* cubic CuLaO3 (space group Im-3): DFT (r2SCAN) net magnetic moment μ 0.00 μ_B/atom